Computed values

Chevrel phase NpMo$_{6}$Se$_{8}$
functional: r2SCAN
total DOS at the Fermi energy calculated with SOC: 0.51 per eV per atom

ThRh2Cd (P4/mmm)
functional: r2SCAN
total DOS at the Fermi energy calculated with SOC: 0.19 per eV per atom

NbW4Cr (P4/mmm)
functional: r2SCAN
total DOS at the Fermi energy calculated with SOC: 0.44 per eV per atom
cohesion energy calculated with SO coupling: 6.64 eV per atom

YAu$_{3}$Ga$_{2}$ (C2/m, monoclinic)
functional: r2SCAN
total DOS at the Fermi energy calculated with SOC: 0.35 per eV per atom